Computed values

Ga2PSb (space group R3m, rhombohedral), -3% (0001) biaxial strain by DFT-PBEsol => density of states within about 0.2 eV of the Fermi energy 0.069 states/eV per atom, strain energy 20.79 meV per atom, average of the two in-plane principal stresses (tension taken as positive) -4.644 GPa
W2S3Te (space group Pmc21), -1.2% uniaxial strain along [100] by PBE+D3(BJ) => static dielectric constant 13
scheelite-type AgReO4 by RPBE => calculated Eg 2.5 eV
rhombohedral LaAlO3 (space group R-3c), +2.25% uniaxial strain along [11-20] by DFT-r2SCAN => strain energy 4.930 meV per atom, stress along the uniaxial loading direction (positive for tension) 6.721 GPa
WMoTe4 (space group C2/m, monoclinic), +1.5% uniaxial deformation along [010] by rev-vdW-DF2 => lattice constant a 28.72 angstrom, cell length b 3.589 angstrom, c-axis length 6.106 angstrom, ρ_calc 8.534 g cm⁻³, mean nearest-neighbour distance 2.730 angstrom, distance from tungsten to the closest atom in its first coordination shell 2.730 angstrom
KTi2TaO6 (space group P4mm, tetragonal), under 15 GPa by HSE03 (remark: not the ground state) => largest local magnetic moment (spin contribution) 1.248 Bohr magnetons
Ba3ZrTi2O9 (space group Cmmm, orthorhombic), +1.6% uniaxial deformation along [100] by DFT-PBE => lattice constant a 5.881 angstrom, cell length b 17.31 angstrom, c-axis length 4.106 angstrom, ρ_calc 5.903 g cm⁻³, mean nearest-neighbour distance 2.181 angstrom, distance from oxygen to the closest atom in its first coordination shell 1.989 angstrom
Zn2SSe (space group P-4m2, tetragonal) by DFT-PBEsol => static dielectric constant 10
CsCl-type MnZn by DFT-PBEsol => largest local magnetic moment (spin contribution) 3.370 Bohr magnetons; vs measured: Mn0.50Zn0.50 (alloy, β1, CsCl type, Pm-3m): ordered moment 3.4 μB (for Mn, canted, total Mn moment, neutron diffraction)
InAlPSb (space group Pmm2, orthorhombic), -0.75% (010) biaxial strain by DFT-PBE => cell volume per atom 28 Å³/atom
HfZrTaN3 (space group P3m1, trigonal) by SevenNet-l3i5 (machine-learned potential) => cell volume per atom 12 Å³/atom
HfPbGeSiO8 (space group P-1, triclinic) by DFT-r2SCAN => heat of formation -2.3 eV per atom